Simulation summary

Task: estimate the r2SCAN meta-GGA result for AgKPRb (Ama2).
Answer: average volume per atom 29.8 Å³ per atom